DFT results

According to DFT-r2SCAN, MoFe3Au3ZnSn (P4/nmm) (remark: the magnetic order is undecided) has a net magnetic moment μ of 0.00 Bohr magnetons per atom.
According to DFT-r2SCAN, Ba4CuN3 (P2/m) has an E_f of -0.52 eV atom⁻¹.